Calculated properties

## tetragonal germania, Mn$_{Ge}$ center, charge -1, spin 2, about D2h symmetry, nucleus: Ge with 6 O at 1.87 to 1.93 Å, 3.41 Å from the atom with the most spin, mean of 4 alike
HSE06 results
remark: the isotropic part lacks core polarization
principal HFCC A(⁷³Ge), smallest in magnitude: -1.02 MHz
intermediate-magnitude principal value of the ⁷³Ge hyperfine tensor: -1.03 MHz
largest-magnitude principal value of the ⁷³Ge hyperfine tensor: -1.29 MHz